Relaxed structures from a DFT study of CH2C(O)CCO adsorbed on Ir(211) precovered with 3.7 O per nm²

They can include metastable forms and reference structures, such as a clean host or a free molecule. Learned potentials proposed many of the starting structures, and made any amorphous part.

A slab (C4H2Ir72O6), relaxed in rev-vdW-DF2 with the first 36 atoms held:
84
Lattice="10.5678 0 0 -2.1136 10.3543 0 0 0 25" pbc="T T F"
Ir 9.511 0.863 6
Ir 7.397 2.589 6
Ir 5.284 4.314 6
Ir 3.17 6.04 6
Ir 1.057 7.766 6
Ir -1.057 9.492 6
Ir 3.523 0 6.788
Ir 1.409 1.726 6.788
Ir -0.705 3.451 6.788
Ir 7.75 5.177 6.788
Ir 5.636 6.903 6.788
Ir 3.523 8.629 6.788
Ir 5.988 0.863 7.575
Ir 3.875 2.589 7.575
Ir 1.761 4.314 7.575
Ir -0.352 6.04 7.575
Ir 8.102 7.766 7.575
Ir 5.988 9.492 7.575
Ir 0 0 8.363
Ir 8.454 1.726 8.363
Ir 6.341 3.451 8.363
Ir 4.227 5.177 8.363
Ir 2.114 6.903 8.363
Ir 0 8.629 8.363
Ir 2.466 0.863 9.151
Ir 0.352 2.589 9.151
Ir 8.806 4.314 9.151
Ir 6.693 6.04 9.151
Ir 4.579 7.766 9.151
Ir 2.466 9.492 9.151
Ir 7.045 0 9.938
Ir 4.932 1.726 9.938
Ir 2.818 3.451 9.938
Ir 0.705 5.177 9.938
Ir -1.409 6.903 9.938
Ir 7.045 8.629 9.938
Ir 9.496 0.84 10.711
Ir 7.388 2.578 10.695
Ir 5.276 4.302 10.703
Ir 3.151 6.021 10.697
Ir 1.04 7.758 10.71
Ir -1.07 9.463 10.717
Ir 1.387 1.705 11.448
Ir 9.837 3.43 11.483
Ir 7.738 5.149 11.482
Ir 5.621 6.888 11.459
Ir 3.505 8.62 11.47
Ir 1.396 10.344 11.477
Ir -0.338 6.062 12.239
Ir 5.981 0.847 12.287
Ir 3.903 2.592 12.278
Ir 1.775 4.32 12.29
Ir 8.132 7.778 12.314
Ir 6 9.507 12.285
Ir 0.01 0.014 13.085
Ir 8.46 1.718 13.099
Ir 6.349 3.445 13.1
Ir 4.244 5.189 13.093
Ir 2.155 6.873 13.059
Ir -0.007 8.622 13.239
Ir 2.459 0.883 13.831
Ir 0.406 2.594 13.767
Ir 8.779 4.259 13.821
Ir 6.66 6.061 13.771
Ir 4.561 7.748 13.764
Ir 2.454 9.43 13.847
Ir 5.042 1.728 14.646
Ir 2.77 3.48 14.597
Ir 0.738 5.099 14.596
Ir 9.019 6.849 14.643
Ir 7.025 8.555 14.588
Ir 7.011 0.034 14.657
C 0.915 8.915 15.142
O 9.488 5.052 15.564
C 0.401 10.223 15.615
O 4.023 2.963 15.867
O 1.385 6.671 15.9
C 0.572 7.679 15.889
O 6.271 9.631 15.915
O 6.148 1.035 16.074
C -0.741 7.605 16.504
O 2.219 0.272 16.708
H -1.214 8.555 16.763
H -0.859 6.817 17.253

A slab (C4H2Ir72O6), relaxed in rev-vdW-DF2 with the first 36 atoms held:
84
Lattice="10.5678 0 0 -2.1136 10.3543 0 0 0 25" pbc="T T F"
Ir 9.511 0.863 6
Ir 7.397 2.589 6
Ir 5.284 4.314 6
Ir 3.17 6.04 6
Ir 1.057 7.766 6
Ir -1.057 9.492 6
Ir 3.523 0 6.788
Ir 1.409 1.726 6.788
Ir -0.705 3.451 6.788
Ir 7.75 5.177 6.788
Ir 5.636 6.903 6.788
Ir 3.523 8.629 6.788
Ir 5.988 0.863 7.575
Ir 3.875 2.589 7.575
Ir 1.761 4.314 7.575
Ir -0.352 6.04 7.575
Ir 8.102 7.766 7.575
Ir 5.988 9.492 7.575
Ir 0 0 8.363
Ir 8.454 1.726 8.363
Ir 6.341 3.451 8.363
Ir 4.227 5.177 8.363
Ir 2.114 6.903 8.363
Ir 0 8.629 8.363
Ir 2.466 0.863 9.151
Ir 0.352 2.589 9.151
Ir 8.806 4.314 9.151
Ir 6.693 6.04 9.151
Ir 4.579 7.766 9.151
Ir 2.466 9.492 9.151
Ir 7.045 0 9.938
Ir 4.932 1.726 9.938
Ir 2.818 3.451 9.938
Ir 0.705 5.177 9.938
Ir -1.409 6.903 9.938
Ir 7.045 8.629 9.938
Ir 9.495 0.848 10.715
Ir 7.391 2.578 10.702
Ir 5.279 4.302 10.703
Ir 3.157 6.019 10.691
Ir 1.032 7.752 10.711
Ir -1.069 9.471 10.719
Ir 3.518 0.002 11.468
Ir 1.383 1.704 11.461
Ir 9.838 3.434 11.497
Ir 7.734 5.157 11.465
Ir 5.631 6.878 11.492
Ir 3.503 8.614 11.474
Ir 5.976 0.839 12.295
Ir 3.887 2.584 12.27
Ir 1.784 4.324 12.295
Ir -0.347 6.042 12.267
Ir 8.112 7.791 12.288
Ir 5.995 9.509 12.28
Ir 2.165 6.886 13.035
Ir 0.009 0.012 13.095
Ir 8.464 1.73 13.108
Ir 6.319 3.424 13.08
Ir 4.253 5.187 13.095
Ir -0.013 8.621 13.199
Ir 2.445 0.858 13.836
Ir 0.385 2.65 13.787
Ir 8.792 4.281 13.846
Ir 6.679 6.035 13.832
Ir 4.565 7.742 13.769
Ir 2.436 9.411 13.854
Ir 2.788 3.445 14.597
Ir 0.762 5.155 14.561
Ir 9.095 6.884 14.599
Ir 6.998 8.611 14.586
Ir 6.999 0.044 14.671
Ir 5.025 1.734 14.655
C 0.856 8.816 15.113
O 7.884 5.341 15.352
C 0.361 10.132 15.595
O 3.999 2.944 15.907
O 1.32 6.55 15.939
C 0.488 7.574 15.87
O 6.256 9.653 15.94
O 6.124 1.035 16.081
C -0.784 7.519 16.543
O 2.169 0.166 16.692
H -1.242 8.463 16.842
H -0.919 6.686 17.241

A slab (C4H2Ir72O6), relaxed in rev-vdW-DF2 with the first 36 atoms held:
84
Lattice="10.5678 0 0 -2.1136 10.3543 0 0 0 25" pbc="T T F"
Ir 9.511 0.863 6
Ir 7.397 2.589 6
Ir 5.284 4.314 6
Ir 3.17 6.04 6
Ir 1.057 7.766 6
Ir -1.057 9.492 6
Ir 3.523 0 6.788
Ir 1.409 1.726 6.788
Ir -0.705 3.451 6.788
Ir 7.75 5.177 6.788
Ir 5.636 6.903 6.788
Ir 3.523 8.629 6.788
Ir 5.988 0.863 7.575
Ir 3.875 2.589 7.575
Ir 1.761 4.314 7.575
Ir -0.352 6.04 7.575
Ir 8.102 7.766 7.575
Ir 5.988 9.492 7.575
Ir 0 0 8.363
Ir 8.454 1.726 8.363
Ir 6.341 3.451 8.363
Ir 4.227 5.177 8.363
Ir 2.114 6.903 8.363
Ir 0 8.629 8.363
Ir 2.466 0.863 9.151
Ir 0.352 2.589 9.151
Ir 8.806 4.314 9.151
Ir 6.693 6.04 9.151
Ir 4.579 7.766 9.151
Ir 2.466 9.492 9.151
Ir 7.045 0 9.938
Ir 4.932 1.726 9.938
Ir 2.818 3.451 9.938
Ir 0.705 5.177 9.938
Ir -1.409 6.903 9.938
Ir 7.045 8.629 9.938
Ir 9.489 0.842 10.694
Ir 7.387 2.573 10.709
Ir 5.283 4.308 10.69
Ir 3.161 6.02 10.699
Ir 1.04 7.745 10.707
Ir -1.074 9.477 10.701
Ir 1.393 1.698 11.47
Ir 9.858 3.435 11.456
Ir 7.723 5.161 11.484
Ir 5.625 6.868 11.489
Ir 3.503 8.624 11.486
Ir 1.397 10.343 11.471
Ir 8.114 7.772 12.239
Ir 5.98 0.867 12.298
Ir 3.884 2.595 12.275
Ir 1.785 4.318 12.28
Ir -0.342 6.067 12.303
Ir 5.995 9.512 12.292
Ir 8.47 1.747 13.084
Ir 6.341 3.455 13.097
Ir 4.233 5.174 13.091
Ir 2.133 6.901 13.058
Ir 10.539 0.042 13.187
Ir -0.006 8.632 13.155
Ir 2.505 0.864 13.816
Ir 0.341 2.6 13.772
Ir 8.841 4.29 13.776
Ir 4.576 7.787 13.768
Ir 2.458 9.445 13.836
Ir 6.699 6.022 13.852
Ir 0.672 5.138 14.568
Ir 6.9 8.574 14.639
Ir 4.935 10.299 14.586
Ir 4.931 1.804 14.659
Ir 2.876 3.429 14.655
Ir -1.357 6.768 14.654
C -0.285 9.725 15.033
C -1.711 9.938 15.109
O 7.395 6.846 15.631
O 1.738 8.706 15.734
C 0.456 8.711 15.776
O 6.298 1.038 15.903
O 1.866 4.618 15.916
O 4.015 2.763 16.072
O 8.058 9.807 16.075
C -0.324 7.622 16.391
H 0.305 6.897 16.919
H -1.165 7.972 17.004

A slab (C4H2Ir72O6), relaxed in rev-vdW-DF2 with the first 36 atoms held:
84
Lattice="10.5678 0 0 -2.1136 10.3543 0 0 0 25" pbc="T T F"
Ir 9.511 0.863 6
Ir 7.397 2.589 6
Ir 5.284 4.314 6
Ir 3.17 6.04 6
Ir 1.057 7.766 6
Ir -1.057 9.492 6
Ir 3.523 0 6.788
Ir 1.409 1.726 6.788
Ir -0.705 3.451 6.788
Ir 7.75 5.177 6.788
Ir 5.636 6.903 6.788
Ir 3.523 8.629 6.788
Ir 5.988 0.863 7.575
Ir 3.875 2.589 7.575
Ir 1.761 4.314 7.575
Ir -0.352 6.04 7.575
Ir 8.102 7.766 7.575
Ir 5.988 9.492 7.575
Ir 0 0 8.363
Ir 8.454 1.726 8.363
Ir 6.341 3.451 8.363
Ir 4.227 5.177 8.363
Ir 2.114 6.903 8.363
Ir 0 8.629 8.363
Ir 2.466 0.863 9.151
Ir 0.352 2.589 9.151
Ir 8.806 4.314 9.151
Ir 6.693 6.04 9.151
Ir 4.579 7.766 9.151
Ir 2.466 9.492 9.151
Ir 7.045 0 9.938
Ir 4.932 1.726 9.938
Ir 2.818 3.451 9.938
Ir 0.705 5.177 9.938
Ir -1.409 6.903 9.938
Ir 7.045 8.629 9.938
Ir 9.492 0.851 10.709
Ir 7.389 2.58 10.684
Ir 5.281 4.301 10.701
Ir 3.152 6.032 10.726
Ir 1.034 7.752 10.731
Ir -1.065 9.464 10.723
Ir 1.372 1.711 11.448
Ir 3.513 0.011 11.459
Ir 9.838 3.441 11.485
Ir 7.735 5.156 11.466
Ir 5.632 6.871 11.496
Ir 3.504 8.618 11.487
Ir 6.007 9.505 12.245
Ir 6.001 0.873 12.261
Ir 3.874 2.597 12.262
Ir 1.779 4.309 12.273
Ir -0.329 6.039 12.288
Ir 8.117 7.773 12.29
Ir 8.446 1.739 13.1
Ir 6.33 3.423 13.07
Ir 4.246 5.162 13.108
Ir 2.163 6.919 13.105
Ir 8.452 10.336 13.096
Ir 0.005 8.631 13.199
Ir 0.313 2.558 13.744
Ir 2.41 0.913 13.815
Ir 8.781 4.269 13.836
Ir 6.667 6.033 13.845
Ir 4.59 7.724 13.77
Ir 2.501 9.536 13.86
Ir 6.981 0.043 14.606
Ir 4.995 1.708 14.587
Ir 0.659 4.993 14.637
Ir 9.096 6.833 14.586
Ir 7.029 8.613 14.61
Ir 2.79 3.44 14.666
C 0.929 9.02 15.098
O 7.861 5.331 15.358
O 1.593 6.789 15.395
C 0.273 10.247 15.594
C 0.702 7.711 15.682
O 4.203 2.768 15.906
O 6.13 9.72 15.877
O 1.669 4.159 16.068
C -0.495 7.395 16.427
O 1.962 0.203 16.674
H -1.006 8.249 16.881
H -0.43 6.509 17.069

A slab (C4H2Ir72O6), relaxed in rev-vdW-DF2 with the first 36 atoms held:
84
Lattice="10.5678 0 0 -2.1136 10.3543 0 0 0 25" pbc="T T F"
Ir 9.511 0.863 6
Ir 7.397 2.589 6
Ir 5.284 4.314 6
Ir 3.17 6.04 6
Ir 1.057 7.766 6
Ir -1.057 9.492 6
Ir 3.523 0 6.788
Ir 1.409 1.726 6.788
Ir -0.705 3.451 6.788
Ir 7.75 5.177 6.788
Ir 5.636 6.903 6.788
Ir 3.523 8.629 6.788
Ir 5.988 0.863 7.575
Ir 3.875 2.589 7.575
Ir 1.761 4.314 7.575
Ir -0.352 6.04 7.575
Ir 8.102 7.766 7.575
Ir 5.988 9.492 7.575
Ir 0 0 8.363
Ir 8.454 1.726 8.363
Ir 6.341 3.451 8.363
Ir 4.227 5.177 8.363
Ir 2.114 6.903 8.363
Ir 0 8.629 8.363
Ir 2.466 0.863 9.151
Ir 0.352 2.589 9.151
Ir 8.806 4.314 9.151
Ir 6.693 6.04 9.151
Ir 4.579 7.766 9.151
Ir 2.466 9.492 9.151
Ir 7.045 0 9.938
Ir 4.932 1.726 9.938
Ir 2.818 3.451 9.938
Ir 0.705 5.177 9.938
Ir -1.409 6.903 9.938
Ir 7.045 8.629 9.938
Ir 9.494 0.853 10.71
Ir 7.393 2.582 10.694
Ir 5.287 4.302 10.703
Ir 3.158 6.028 10.7
Ir 1.041 7.755 10.72
Ir -1.063 9.475 10.721
Ir 3.514 0.005 11.467
Ir 1.362 1.713 11.479
Ir 9.836 3.439 11.497
Ir 7.742 5.151 11.49
Ir 5.632 6.869 11.491
Ir 3.517 8.633 11.466
Ir 3.885 2.592 12.233
Ir 6 9.497 12.245
Ir 5.978 0.849 12.28
Ir 1.783 4.32 12.282
Ir -0.342 6.054 12.261
Ir 8.113 7.791 12.286
Ir -0.001 0.009 13.094
Ir 8.437 1.703 13.088
Ir 6.333 3.421 13.084
Ir 4.247 5.172 13.108
Ir 2.155 6.877 13.059
Ir 0.004 8.617 13.198
Ir 2.434 0.871 13.83
Ir 0.386 2.615 13.836
Ir 6.668 6.046 13.826
Ir 4.558 7.708 13.762
Ir 8.75 4.23 13.925
Ir 2.468 9.452 13.892
Ir 6.965 0.001 14.609
Ir 5.009 1.682 14.61
Ir 2.856 3.448 14.607
Ir 0.786 5.151 14.554
Ir 9.076 6.909 14.597
Ir 7.003 8.633 14.599
C 0.862 8.844 15.114
O -0.457 3.63 15.377
O 7.838 5.415 15.371
C 0.341 10.154 15.589
O 4.095 2.792 15.883
O 1.328 6.587 15.941
C 0.501 7.601 15.872
O 6.101 9.691 15.903
C -0.785 7.535 16.524
O 2.126 0.18 16.683
H -1.246 8.477 16.83
H -0.917 6.7 17.222
